First-principles data

1. Mg₆AlB₃S₁₂ (space group Pm): PET-MAD-S 1.6 (machine-learned potential) volume 19 A^3/atom
2. tetragonal ZnF₂, Ag_{Zn}, 12.5% Ag doping, +1.6% biaxial strain in the (001) plane: DFT (PBE) lattice parameter a 4.880 Å, lattice parameter c 3.209 Å, ⟨d⟩ from the doped site to its 6 NNs 2.244 Å, change in average atomic volume 2.492 %
3. InBiPCl (space group R3m): SevenNet-l3i5+D3(BJ) (machine-learned potential) K_0 37 GPa
4. (010) Fe₅Ni surface (space group Cmmm), t_film = 5.9 Å: DFT (PBE) work function Φ 4.7 eV